DFT results

When the (001) surface of BaHfN2 (P4/nmm) is calculated with r2SCAN+rVV10, the surface energy σ is 0.7 J m-2.

We ran GGA-PBE on the (001) surface of BaIr2B2 (I4/mmm) (another cut) and found that its surface energy σ is 1.0 J m-2.

We ran r2SCAN+rVV10 on monoclinic tantalum oxydichloride(100) (C2/m, No. 12) and found that its surface energy σ is 0.1 J m-2.

We ran r2SCAN+rVV10 on cubic lead difluoride(331) (Fm-3m, No. 225) and found that its surface energy σ is 0.4 J m-2.

We ran r2SCAN+rVV10 on the (111) surface of LiRhBi (F-43m) and found that its surface energy σ is 0.9 J m-2.

When rhombohedral As4CsTh3(0001) (R-3m, No. 166) (another cut of the same face) is calculated with GGA-PBE, the surface energy σ is 0.6 J m-2.

When cubic BaO3Ta(100) (Pm-3m, No. 221) is calculated with r²SCAN, the surface energy σ is 1.3 J m-2.

When orthorhombic GeRuSe(001) (Pbca, No. 61) is calculated with r2SCAN+rVV10, the surface energy σ is 1.0 J m-2.